First-principles data

Formula & Space group & Theory & Mean distance from Os to its 6 nearest neighbours [Å] \\
\hline
MgO$_{4}$Os & P2/c & DFT-r2SCAN & 1.924 \\